Simulation summary

We ran DD-r2SCANH on a neutral O vacancy (1-fold site) in NiRe2O8 [P-3m1] (33-atom cell) and found that its calculated maximum bandgap in the neighbourhood of the Fermi energy is 4.399 eV, its calculated HOMO-LUMO energy gap ΔEHL is 4.399 eV, its M_tot per cell is 6 μB and its largest local spin magnetic moment μ_spin is 1.789 μB.
When Sn₃Mg₄ [Immm, no. 71] is calculated with r2SCAN+D3(BJ) (remark: doubtful: it includes the strain energy of another functional's geometry), the E_form is -0.10 eV per atom.